NbTiN₂ (space group I4₁/amd), neutral N vacancy (VN), 32-site supercell, all Δμ = 0 relative to the elemental phases / WC (remark: doubtful: it includes the strain energy of another functional's geometry) / formation energy: 2.8 eV
WSSe (space group Imm2) / PBE+D3(BJ) / orientationally averaged effective hole mass (harmonic average): 0.746 m0
W2Si3Ge (space group Amm2), (010) surface, 6.9 Å film / r2SCAN / E_vac − E_F: 4.3 eV
CsCrF4 (space group P-62m) / PBEsol / maximum atom-resolved spin moment: 2.282 μ_B
Cr₆Ti₂CN₃ (space group C2) / PBE / ΔE_mix vs. C222 Ti₈CN₃ and C222 Cr₈CN₃: 3.173 meV/atom
Al₃PtNiRu (space group C2/m) / WC / theoretical E_g: 0.0 eV
InGaP2 (space group Pmn21), (100) surface, 6.0 Å film / PBEsol / γ_surf: 0.7 J m-2
LiHg₃(0001) (space group P6₃/mmc), t_film = 4.8 Å / PBE (remark: doubtful) / γ_surf: 0.3 J m-2
CoMnSb₄ (space group P2/m) / MACE-MPA-0 (machine-learned potential) (remark: without LO-TO splitting) / highest optical phonon frequency at Γ: 249 cm-1
zinc tungstate, (001) film, ~7 Å thick, outermost O replaced by Se / PBEsol / electron affinity χ: 4.4 eV
antimony triselenide (space group Pnma), sheet, layer count 2 / PBE+D3(BJ) (remark: doubtful) / average electron effective mass: 0.19 m0
CaMg3F8 (space group Pm-3m) / PET-MAD-S 1.6 (machine-learned potential) / formation energy per atom: -3.8 eV per atom
SrSO3 (space group P21/m), neutral O vacancy (site 1 of 2), 30-atom cell, from the pure elements / SevenNet-0+D3(BJ) (machine-learned potential) / formation energy: 3.7 eV
Al₂Ti, (001) film, ~12 Å thick, outermost Al replaced by Ga / PW91 / E_vac − E_F: 4.2 eV
NaLi5CdCl8 (space group Immm) / PBE / formation energy per atom: -1.7 eV per atom
Zn₂SrN₂(112̄0) (space group P3̄m1), t_film = 3.6 Å / HSE06@PBE / E_vac − E_VBM: 3.9 eV